We ran binary-encounter-Bethe (BEB) theory on Hartree-Fock orbitals with an ωB97M-V threshold on gaseous CoCl(tmeda) (name: chloro(tetramethylethylenediamine)cobalt) (remark: not checked against measurements; its ionization threshold is unsure; Hartree-Fock's electronic state may differ from DFT's) and found that its total EI cross section (8 eV) is 0.575 Å², its total EI cross section (10 eV) is 1.02 Å², its total EI cross section (12 eV) is 2.05 Å², its total EI cross section (15 eV) is 4.03 Å², its total EI cross section (20 eV) is 8.74 Å² and its total EI cross section (30 eV) is 16.4 Å².
When gaseous Ir(thd)(CO) (name: carbonyl(2,2,6,6-tetramethyl-3,5-heptanedionato)iridium) is calculated with binary-encounter-Bethe (BEB) theory on Hartree-Fock orbitals with an ωB97M-V threshold (remark: not checked against measurements; Hartree-Fock's electronic state may differ from DFT's), the total EI cross section (8 eV) is 0.130 Å², the total EI cross section (10 eV) is 0.724 Å², the total EI cross section (12 eV) is 1.88 Å², the total EI cross section (15 eV) is 4.56 Å², the total EI cross section (20 eV) is 11.8 Å² and the total EI cross section (30 eV) is 23.6 Å².
We ran binary-encounter-Bethe (BEB) theory on Hartree-Fock orbitals with an ωB97M-V threshold on gaseous As(NH2)2 (name: diamidoarsenic) (remark: not checked against measurements) and found that its total EI cross section (8 eV) is 0.196 Å², its total EI cross section (10 eV) is 0.578 Å², its total EI cross section (12 eV) is 1.11 Å², its total EI cross section (15 eV) is 2.19 Å², its total EI cross section (20 eV) is 4.03 Å² and its total EI cross section (30 eV) is 6.68 Å².
When gaseous Ru(CO)2 (name: dicarbonylruthenium) is calculated with binary-encounter-Bethe (BEB) theory on Hartree-Fock orbitals with an ωB97M-V threshold (remark: not checked against measurements; Hartree-Fock's electronic state may differ from DFT's), the total EI cross section (8 eV) is 0.0962 Å², the total EI cross section (10 eV) is 0.543 Å², the total EI cross section (12 eV) is 1.35 Å², the total EI cross section (15 eV) is 2.52 Å², the total EI cross section (20 eV) is 4.50 Å² and the total EI cross section (30 eV) is 7.81 Å².